Calculated properties

tetragonal sodium tetrahydridoborate [P42/nmc, #137], (001) facet, slab thickness = 8.7 Å by PBEsol+D3(BJ) → surface energy 0.32 J/m²
B2 HfCo [Pm-3m], (110) surface, 4.4 Å film by PET-OMat-S (machine-learned potential) → surface energy 1.51 J/m²
tetragonal potassium lanthanum titanium oxide (KLaTi2O6) [I-42m, #121], (100) facet, slab thickness = 5.5 Å by r²SCAN+rVV10 → surface energy 1.14 J/m²
monoclinic ZnSnSi2O6 [C2/c, #15], (001) facet, slab thickness = 5.1 Å by r²SCAN → surface energy 0.69 J/m²
KMgBi [P4/nmm], (100) surface, 12.2 Å film by GGA-PBEsol → surface energy 0.44 J/m²
hexagonal potassium magnesium arsenide (KMgAs) [P63mc, #186], (11-20) facet, slab thickness = 4.5 Å by GGA-PBEsol → surface energy 0.42 J/m²
triclinic scandium orthotantalate [P-1, #2], (010) facet, slab thickness = 15.3 Å by r²SCAN → surface energy 2.09 J/m²
orthorhombic sodium nitrite [Imm2, #44], (010) facet, slab thickness = 8.1 Å by PBEsol+D3(BJ) (remark: doubtful: it includes the strain energy of another functional's geometry) → surface energy 0.50 J/m²
orthorhombic strontium gold carbide (Sr2AuC) [Cmcm, #63], (001) facet, slab thickness = 10.0 Å by GGA-PBEsol → surface energy 0.57 J/m²
trigonal ZnHgSeTe [P3m1, #156], (11-20) facet, slab thickness = 4.3 Å by GGA-PBEsol → surface energy 0.12 J/m²
anti-CdI2-type dititanium monoxide, (10-10) facet, slab thickness = 7.7 Å by SevenNet-l3i5 (machine-learned potential) → surface energy 1.54 J/m²
HfTiNbN3 [Imm2], (010) surface, 6.5 Å film by GGA-PBEsol → surface energy 1.60 J/m²
orthorhombic BiSbSe3 [Pnma, #62], (100) facet, slab thickness = 17.4 Å by GGA-PBE → surface energy 0.04 J/m²
orthorhombic silver thallium selenide (AgTlSe) [Pnma, #62], (010) facet, slab thickness = 4.6 Å by LDA (remark: doubtful: it includes the strain energy of another functional's geometry) → surface energy 0.38 J/m²
monoclinic ordered Sc0.6Ga0.4N [C2/m, #12], (100) facet, slab thickness = 13.9 Å by LDA → surface energy 1.85 J/m²
rhombohedral dibarium nitride [R-3m, #166], (10-11) facet, slab thickness = 10.1 Å by rev-vdW-DF2 (remark: doubtful: it includes the strain energy of another functional's geometry) → surface energy 0.33 J/m²
orthorhombic indium monoantimonide [Pmmn, #59], (010) facet, slab thickness = 17.5 Å by LDA → surface energy 0.47 J/m²
orthorhombic vanadium disilicide [Fddd, #70], (001) facet, slab thickness = 8.3 Å by GGA-PBEsol (remark: doubtful: it includes the strain energy of another functional's geometry) → surface energy 2.26 J/m²
orthorhombic caesium lead bromide, (010) facet, slab thickness = 4.5 Å by PBE+D3(BJ) (remark: doubtful: it includes the strain energy of another functional's geometry) → surface energy 0.25 J/m²
PbSiGe2 [R3m], (11-20) surface, 8.3 Å film by PBEsol+D3(BJ) (remark: doubtful: it includes the strain energy of another functional's geometry) → surface energy 0.89 J/m²
monoclinic Ru2PtNi intermetallic [Cm, #8], (010) facet, slab thickness = 6.6 Å by GGA-PBE (remark: doubtful: it includes the strain energy of another functional's geometry) → surface energy 2.66 J/m²
marcasite-type copper diselenide, (100) facet, slab thickness = 5.0 Å by PBE+D3(BJ) (remark: doubtful: it includes the strain energy of another functional's geometry) → surface energy 0.70 J/m²
rhombohedral calcium subnitride [R-3m, #166], (11-20) facet, slab thickness = 8.9 Å by WC (remark: doubtful: it includes the strain energy of another functional's geometry) → surface energy 0.89 J/m²
tetragonal rhodium nickel arsenide (RhNiAs) [P4/nmm, #129], (100) facet, slab thickness = 5.3 Å by GGA-PBE (remark: doubtful: it includes the strain energy of another functional's geometry) → surface energy 1.44 J/m²